DFT results

tetragonal PbTiO3 in P4mm, -2.25% uniaxial strain along [001], other dimensions held
functional: PBE
mean NN distance: 1.993 Å
minimum distance from Ti to its nearest neighbors: 1.752 Å
largest Ti–ligand distance in the first coordination shell: 1.752 Å